{"compound": "RuOs", "space_group": "C2/m", "method": "PET-MAD-S 1.6 (machine-learned potential)", "energy of mixing from Os and Ru in the P63/mmc structure [meV/atom]": 2.216}